Calculated properties

tetragonal Pb4S3Se (P4/mmm); MACE-MPA-0 (machine-learned potential); energy of formation: -0.55 eV per atom